rhombohedral CsBiF₄ [R3̄m]; DFT-r2SCAN (remark: doubtful); electron effective mass: 1.26 m0
orthorhombic ZrSi₂O₆ [C222], at 2 GPa; DFT-PBEsol; electron effective mass: 0.59 m0
Hf4TiO10 [C2/m], on the lattice of Hf4ZrO10; DFT-PBE (remark: doubtful); electron effective mass: 2.83 m0
tetragonal CdPbO₂ [P4mm]; TPSS; electron effective mass: 0.68 m0
Ge4SSe3 [Pm], -1% biaxial strain in the (001) plane; GLLB-SC; electron effective mass: 0.25 m0
monoclinic WMo₃S₂Se₆ [Cm], -1.5% biaxial strain in the (100) plane; r²SCAN+D3(BJ) (remark: doubtful); electron effective mass: 0.53 m0
orthorhombic Na₆Cl₅Br [Cmmm]; rev-vdW-DF2; electron effective mass: 0.38 m0
AlBN2 [Amm2], at 0.5 GPa; DFT-r2SCAN; electron effective mass: 0.45 m0
scheelite SrWO₄ [I4₁/a]; mBJ (remark: doubtful); electron effective mass: 4.41 m0
monoclinic TaVO₅ [Pm]; DFT-PBE (remark: doubtful); electron effective mass: 1.02 m0
rhombohedral CdMgSn₂O₆ [R3], +1.2% biaxial strain in the (11-20) plane; r²SCAN+D3(BJ); electron effective mass: 0.24 m0
beta-HfNI; optB88-vdW; electron effective mass: 1.04 m0
rhombohedral La₄HfZr₂O₁₂ [R3̄], +2% uniaxial strain along [11-20]; DFT-PBE; electron effective mass: 1.30 m0
monoclinic ordered In₀.₇₅Al₀.₂₅N [Cm], +1.5% biaxial strain in the (001) plane; DFT-PBEsol; electron effective mass: 0.06 m0
monoclinic Na₃WN₃ [Cc], +1% biaxial strain in the (010) plane; DFT-PBE; electron effective mass: 0.78 m0
tetragonal CdSnO₂ [P4/nmm], at 0.5 GPa; rVV10; electron effective mass: 0.58 m0